Computed values

- BiGa2O2(AsO4) (space group C2/c): r2SCAN + spin-orbit coupling r2SCAN gap with the coupling 2.46 eV
- C16H17ClN4OS (space group P-1): r2SCAN+rVV10 energy of formation -0.08 eV/atom
- Zr2As (space group P-62m): r²SCAN energy of formation -1.00 eV/atom
- AuIn2PuO8 (space group C2/m): r²SCAN energy above hull 81 meV/atom, cohesive energy 4.48 eV/atom, density 8.24 g/cm³, formation energy with spin-orbit coupling -1.683 eV/atom
- Sr2Ag2Sn (space group C2/c), 119Sn Mössbauer spectrum: r²SCAN isomer shift against CaSnO3 or SnO2 (Sn) 1.80 mm/s, quadrupole splitting (Sn) -0.31 mm/s, field gradient Vzz (Sn) 3.68 ×10²¹ V/m², field gradient's asymmetry (Sn) 0.33
- PtZnIn (space group F-43m): r²SCAN mean Bader basin volume (Pt) 25.1 Å³, mean Bader basin volume (Zn) 14.9 Å³, mean Bader basin volume (In) 18.9 Å³
- AlTi4Te8 (space group F-43m): r2SCAN+rVV10 electron density of states mass 0.85 m_e, effective density of conduction states at 300 K 2e+19 per cm³, distance to the next conduction band of its spin 0.16 eV, hole mass 10 m_e, hole density of states mass 15 m_e, effective density of valence states at 300 K 1.5e+21 per cm³
- C4H8AgNO4S2 (space group P2_1/c): r2SCAN+rVV10 mean electron mass 25.00 m_e
- Ti4AuInC2 (space group P-6m2): r²SCAN nearest neighbours (Ti–C) 2.11 Å, nearest neighbours (Ti–Au) 2.86 Å, nearest neighbours (Ti–In) 3.02 Å
- CrPO4·H2O (space group C2/c): HSE calculated band gap 4.03 eV
- Tl3NdY2Se6 (space group C2/m): HSE (remark: 4f levels left out) calculated least direct gap 2.21 eV, calculated band gap with spin-orbit coupling 1.70 eV, calculated least direct gap with spin-orbit coupling 2.04 eV
- Pb3Po2I2 (space group C2/m): r2SCAN+rVV10 electron density of states mass 0.42 m_e, effective density of conduction states at 300 K 6.8e+18 per cm³, distance to the next conduction band 0.47 eV, hole mass 0.19 m_e, hole density of states mass 0.38 m_e, effective density of valence states at 300 K 5.8e+18 per cm³
- ordered Hf0.5Zr0.5O2 (space group I4_1md): r²SCAN electrons per atom (filled shells, Hf 5d) 1.6, band centre from the valence band top (filled shells, Hf 5d) -3.28 eV, electrons per atom (filled shells, Zr 4d) 1.7, band centre from the valence band top (filled shells, Zr 4d) -3.29 eV, electrons per atom (filled shells, O 2p) 4.9, band centre from the valence band top (filled shells, O 2p) -2.28 eV
- Na2NpO2Cl4 (space group C2/m): r²SCAN calculated band gap 1.21 eV
- Fr2LiBiI6 (space group Fm-3m): r2SCAN + spin-orbit coupling r2SCAN gap with the coupling 1.59 eV
- La3SnS2 (space group Immm): r2SCAN+rVV10 permittivity at 633 nm (ε1) 4.2, permittivity at 633 nm (ε2) 8.9
- CrMnGa (space group I4mm): r²SCAN volume 14.3 Å³/atom
- Rb3NaCe2S6 (space group C2/m): r2SCAN+rVV10 energy above hull 0.0 meV/atom, cohesive energy 4.39 eV/atom, density 3.70 g/cm³
- CsSnIBr2 perovskite (space group P4/mmm): r2SCAN+rVV10 shifted to the HSE06 gap calculated onset above band gap 0.13 eV, onset of direct absorption at 10 per μm 1.70 eV, direct absorption at 589 nm 20 per μm, efficiency of an ideal solar cell 0.5 μm thick by direct absorption 12.3 %
- ZnB9N (space group R-3m): GW (G0W0@r2SCAN) calculated least direct gap 2.18 eV, quasiparticle weight at valence top 0.80, quasiparticle weight at conduction bottom 0.81, calculated band gap with spin-orbit coupling 1.38 eV, calculated least direct gap with spin-orbit coupling 2.18 eV
- Hf3VFe8 (space group R3m): r²SCAN elastic constant (C11) 283 GPa, elastic constant (C12) 93.7 GPa, elastic constant (C13) 77.7 GPa, elastic constant (C33) 298 GPa, elastic constant (C44) 84.4 GPa, elastic constant (C14) -16.2 GPa
- Ni3Zn2Ga2 (space group R-3m): r²SCAN interband ε2 (3 eV) 9.0, interband ε2 (5 eV) 8.6
- Y2ZrRh3 (space group P-3m1): r²SCAN shear modulus 33.2 GPa, Young's modulus 91.9 GPa, Poisson ratio 0.38, density 8.33 g/cm³, hydrostatic bulk modulus 132 GPa, universal anisotropy index 0.22
- TlNdMgCl6 (space group P-31c): r2SCAN+rVV10 (remark: 4f levels left out) calculated band gap 4.38 eV
- Hf2TiNi4Si4 (space group Immm): r²SCAN absorption of a small sphere in water (400 to 700 nm) 14 μm²/μm³, absorption of a small sphere in water (700 to 1350 nm) 4.6 μm²/μm³
- Cs2HPO3 (space group Pnma): r²SCAN mean Bader charge (Cs) 0.88 e, mean Bader charge (H) -0.65 e, mean Bader charge (P) 3.64 e, mean Bader charge (O) -1.59 e
- Fe3InSnS2 (space group R-3m): r²SCAN (remark: metallic, and in good metals electrons carry most of the heat) bulk over shear modulus 1.60, longitudinal sound speed 4.51 km/s, transverse sound speed 2.63 km/s, mean sound speed 2.92 km/s, Debye temperature 338 K, minimum lattice thermal conductivity 0.82 W/(m K)
- Zr6RhIn (space group R-3): r²SCAN field gradient Vzz (Zr) 8.61 ×10²¹ V/m², field gradient's asymmetry (Zr) 0.67, quadrupole coupling size (Zr) 36.7 MHz, highest NQR line (Zr) 10.2 MHz, field gradient Vzz (Rh) 0.69 ×10²¹ V/m², field gradient's asymmetry (Rh) 0.00
- Fe2GeI8 (space group C2/m): r2SCAN+U+rVV10 nearest neighbours (Fe–I) 2.51 Å, nearest neighbours (Ge–I) 2.98 Å
- KPuI4 (space group Cmc21): r2SCAN+U nearest neighbours (Pu–I) 3.02 Å, nearest neighbours (K–I) 3.53 Å
- Sc4RuGa3 (space group Pmm2): r²SCAN width of hyperbolic range 0.00 eV, mean interband ε2 from 800 to 2500 nm 38
- BaZr(IO3)6 (space group P-1): r2SCAN shifted to the HSE06 gap refractive index at long wavelengths 1.95, electronic permittivity 3.81, refractive index at 589 nm 2.00, birefringence at long wavelengths 0.079, birefringence at 589 nm 0.085, Abbe number 27